DFT results

Compound & System & Method & Remark & Energy of molecular adsorption, with negative values meaning bound [eV] \\
\hline
clean (110) facet of W & HfI4 adsorbed on a full inhibitor layer of aniline (bound by aniline → C6H6N* + ½ H2; 2.7 per nm²), less one molecule per cell,, in-plane cell area 1.48 nm² & rev-vdW-DF2//r2SCAN+rVV10 & not checked against measurements & -2.34 \\
amorphous HfO$_{2}$ surface bearing 6.7 OH groups per nm² & tetrakis(dimethylamido)hafnium adsorbed on a full inhibitor layer of octylphosphonic acid (bound by OctPO3H2 + OH* → PC8H17O3* + H* + H2O; 5.0 per nm²), less one molecule per cell,, in-plane cell area 1.19 nm² & ωB97M-V//r2SCAN+rVV10 & not checked against measurements; one patch of a glass that a learned potential made; the reference layer relaxed to a lower form & -0.83 \\
clean (110) facet of Mo & MoF6 adsorbed on a full inhibitor layer of (dimethylamino)trimethylsilane (bound by SiMe3(NMe2) → SiC5H14N* + ½ H2; 2.0 per nm²), less one molecule per cell,, in-plane cell area 1.54 nm² & optB88-vdW//r2SCAN+rVV10 & not checked against measurements & -3.49 \\
amorphous MoO3 with 4.1 OH per nm² (a model of molybdenum's native oxide) & H2O adsorbed on a full inhibitor layer of acetic acid (bound by AcOH + OH* → C2H3O2* + H2O; 4.1 per nm²), 1.46 nm² cell & optB88-vdW//r2SCAN+rVV10 & r2SCAN+rVV10 missed its lab check on layers' densities and losses; one patch of a glass that a learned potential made & -0.42 \\
clean (10-10) facet of Ru & bis(ethylcyclopentadienyl)ruthenium adsorbed, in-plane cell area 0.92 nm² & optB88-vdW//r2SCAN+rVV10 & not checked against measurements; crowded by its periodic images; its electronic state is in doubt; r2SCAN+rVV10's magnetism here may be an artefact; the adsorbed molecule has a nearly broken bond & -3.43 \\
bare Co(0001) & bis(2,4-dimethylpentadienyl)ruthenium adsorbed, 1.47 nm² cell & optB88-vdW//r2SCAN+rVV10 & not checked against measurements; a lower, reacted state exists & -1.06 \\
clean TiN(100) & tricarbonyl(cycloheptatriene)molybdenum adsorbed on a full inhibitor layer of acetylacetone (enol) (bound by Hacac → C5H7O2* + ½ H2; 3.4 per nm²), less one molecule per cell,, in-plane cell area 1.78 nm² & optB88-vdW//r2SCAN+rVV10 & not checked against measurements & -0.68 \\
bare Cu(111) & (2,4-dimethylpentadienyl)(ethylcyclopentadienyl)ruthenium adsorbed on a full inhibitor layer of aniline (bound by aniline → C6H6N* + ½ H2; 5.4 per nm²), less one molecule per cell,, 1.48 nm² cell & rev-vdW-DF2//r2SCAN+rVV10 & not checked against measurements & -0.56 \\
amorphous SiO2 with 4.1 OH per nm² & HfCl4 adsorbed on a full inhibitor layer of benzoic acid (bound by PhCOOH + OH* → C7H5O2* + H2O; 3.4 per nm²), less one molecule per cell,, 1.45 nm² cell & optB88-vdW//r2SCAN+rVV10 & not checked against measurements; one patch of a glass that a learned potential made; the slab has a lower form & -1.60 \\
amorphous Al$_{2}$O$_{3}$ surface bearing 7.2 OH groups per nm² & diethylzinc adsorbed on a full inhibitor layer of aniline (bound by aniline + OH* → C6H6N* + H2O; 4.5 per nm²), in-plane cell area 1.11 nm² & HSE06-D3(BJ)//r2SCAN+rVV10 & not checked against measurements; one patch of a glass that a learned potential made; the slab has a lower form & -0.50 \\
Cu$_{2}$O(100) (5.6 bridging OH/nm², a model of copper's native oxide) after O-H* + WCl$_{5}$ → O-WCl$_{4}$* + HCl, with its product in place & H2 adsorbed, in-plane cell area 1.43 nm² & rev-vdW-DF2//r2SCAN+rVV10 & not checked against measurements & 0.09 \\
β-Si3N4(0001) with 6.0 OH and 6.0 NH per nm², carrying the product of O-H* + Ru(EtCp)(NC4H4) → O-Ru(EtCp)* + pyrrole & H2 adsorbed, in-plane cell area 1.50 nm² & ωB97M-V//r2SCAN+rVV10 & not checked against measurements; the slab has a lower form & -0.59 \\
hydroxylated monoclinic ZrO2(-111), with 4.5 bridging OH per nm² & tetrakis(dimethylamido)zirconium adsorbed on a full inhibitor layer of butanethiol (bound by BuSH + OH* → C4H9S* + H2O; 3.0 per nm²), less one molecule per cell,, 1.33 nm² cell & HSE06-D3(BJ)//r2SCAN+rVV10 & not checked against measurements; it binds more strongly between the inhibitors & -1.69 \\
hydroxylated wurtzite ZnO(0001), with 5.6 bridging OH per nm² & bis(ethylcyclopentadienyl)ruthenium adsorbed, 1.08 nm² cell & optB88-vdW//r2SCAN+rVV10 & not checked against measurements; the polar slab has an unscreened field & -1.20 \\
amorphous TiO$_{2}$ surface with an OH density of 4.1 nm⁻² and chemisorbed O-Ru(C$_{6}$H$_{6}$)(chd·H)* formed when Ru(C$_{6}$H$_{6}$)(chd) reacts at O-H* with H transferred to the chd ligand & H2 adsorbed, in-plane cell area 1.46 nm² & r2SCAN+rVV10 & not checked against measurements; one patch of a glass that a learned potential made & -0.10 \\
amorphous InGaZnO$_{4}$ surface bearing 6.9 OH groups per nm² & (cyclopentadienyl)tris(dimethylamido)hafnium adsorbed, in-plane cell area 1.16 nm² & HSE06-D3(BJ)//r2SCAN+rVV10 & not checked against measurements; one patch of a glass that a learned potential made; the slab has a lower form & -2.48 \\